Calculated properties

r2SCAN+D3(BJ)-ATM gives Fr2NaGaCl3F3 (Fmm2) (remark: doubtful: the cell and its end members may not have kept one structure) a mixing enthalpy with respect to Fm-3m Fr2NaGaF6 and Fm-3m Fr2NaGaCl6 of 60.49 meV atom⁻¹.